Crystal, System, Functional, Remark, Initial-state ΔBE(O 1s) vs. the O mean in the defect-free film [eV], "O 1s binding energy shift in the initial-state approximation, relative to the same atom without the defect [eV]"
amorphous InGaZnO4 of low density (5.53 g/cm³), "O atom (bonded to 4 In; 3.38 Å from the defect) at an O vacancy (charge 0; the missing O was bonded to 2 In, 1 Ga and 1 Zn; nearest metals Ga at 1.4 Å, Zn at 1.6 Å, In at 2.5 Å, In at 2.9 Å and Ga at 3.1 Å)", DFT (r2SCAN), not checked against measurements; a learned potential made the glass; with the core hole its sign may differ, -0.05, 0.02